amorphous HfO2 with 6.7 OH/nm², reaction O-H* + Hf(MeCp)2Me2 → O-Hf(MeCp)Me2* + MeCpH (Hf(MeCp)2Me2 = dimethylbis(methylcyclopentadienyl)hafnium) at a full inhibitor layer of acetylacetone (enol) (bound by Hacac + OH* → C5H7O2* + H2O; 3.3 per nm²), surface cell area 1.19 nm², p = 10 Pa / transition-state theory on ωB97M-V//r²SCAN+rVV10 (remark: not checked against measurements; from a constrained structure, not a true saddle; one patch of a glass that a learned potential made; with estimated vibrations) / log10(k/s⁻¹) from the adsorbed state at 250 °C -34.8
bare TiN(100), reaction [C5H7O2]* + Mo(CO)6 → [C5H7O2]Mo(CO)5* + CO at a full inhibitor layer of acetylacetone (enol) (bound by Hacac → C5H7O2* + ½ H2; 3.4 per nm²), less one molecule per cell,, 1.78 nm² cell / r²SCAN+rVV10 (remark: not checked against measurements; from a constrained structure, not a true saddle) / transition-state level, with the zero of energy at the separated reactants 1.76 eV / transition-state energy relative to the adsorbed state 2.19 eV
amorphous SiO2 with 4.1 OH/nm², reaction O-[C5H10F3Si]* + HfCl4 → O-HfCl3* + [C5H10F3Si]Cl at a full inhibitor layer of (dimethylamino)dimethyl(3,3,3-trifluoropropyl)silane (bound by SiMe2(C2H4CF3)(NMe2) + H* → SiC5H10F3* + C2H7N; 2.1 per nm²), surface cell area 1.45 nm², p = 10 Pa / transition-state theory on rev-vdW-DF2//r²SCAN+rVV10 (remark: not checked against measurements; one patch of a glass that a learned potential made; the slab has a lower form; with estimated vibrations) / lg(r_net / s⁻¹) per site, competing pathways excluded, T = 150 °C -19.5 / lg(r_net / s⁻¹) per site, competing pathways excluded, T = 250 °C -15.8 / lg(r_net / s⁻¹) per site, competing pathways excluded, T = 350 °C -13.3
clean Ru(0001), reaction SiH2(NEt2)2 → SiH(NEt2)2* + H* (SiH2(NEt2)2 = bis(diethylamino)silane) at a full inhibitor layer of butanethiol (bound by BuSH → C4H9S* + ½ H2; 5.7 per nm²), less one molecule per cell,, cell footprint 1.57 nm² / r²SCAN+rVV10 (remark: an unconfirmed saddle) / reacting Si-H distance at the transition state 2.10 Å / reacting H-Ru distance at the transition state 1.63 Å
W(110), with half a layer of O in threefold hollows (2×1), bis(ethylcyclopentadienyl)ruthenium adsorbed on a full inhibitor layer of butanethiol (bound by BuSH → C4H9S* + ½ H2; 5.3 per nm²), less one molecule per cell,, 1.70 nm² cell / transition-state theory on optB88-vdW//r²SCAN+rVV10 (remark: not checked against measurements; the reference layer relaxed to a lower form; with estimated vibrations) / Arrhenius desorption activation energy of the intact molecule at 250 °C 0.81 eV / lg(k_des/s⁻¹), molecular desorption, T = 150 °C 8.6 / lg(k_des/s⁻¹), molecular desorption, T = 250 °C 10.4 / lg(k_des/s⁻¹), molecular desorption, T = 350 °C 11.7